Calculated properties

MnNi2Al3, (110) film, about 8 Å thick, with Zn for the outermost Al / LDA (remark: doubtful) / spin polarisation of the electronic states near the Fermi level -12.22 %
Gd2BiO2 (I4/mmm), Ce substituting for Gd, 25% Ce / HSE06 (remark: doubtful) / spin polarisation of the electronic states near the Fermi level 2.79 %